DFT results

When orthorhombic RuCo6Ni2 in Immm is calculated with MACE-MPA-0 (machine-learned potential) (remark: without LO-TO splitting), the highest phonon wavenumber at q = 0 (without LO–TO splitting) is 243 1/cm.
We ran DFT-PBEsol on a sheet of Sn2S3Se and found that its VBM depth below vacuum is 6.23 eV.
When tetragonal Zn4P2BrCl in I-4 is calculated with DFT-r2SCAN, the mean atomic volume is 22.7 Å³/atom.
When Fr2AsOF5 in I4mm (-2.4% uniaxial strain along [110]) is calculated with DFT (LDA), the conduction-band effective mass is 0.64 m_0.
When MgHg2Te3 in Cc is calculated with DFT-r2SCAN, the transverse elastic wave velocity in the polycrystal is 1.463 km s⁻¹ and the Debye temperature derived from elastic moduli is 149.7 K.
When tetragonal Ru3CoNiAl5 in P4mm (at 12 GPa) is calculated with DFT-r2SCAN, the mean atomic volume is 12.0 Å³/atom.
When monoclinic Pb3Te2Br2 in C2/m is calculated with DD-PBE0, the computed bandgap energy is 1.46 eV.
When monoclinic Ba2Pd2Ag in C2/c (lattice parameters set to Sr2Pd2Ag values) is calculated with DFT-HSE06, the DOS within ~0.2 eV of EF is 0.358 states/eV per atom.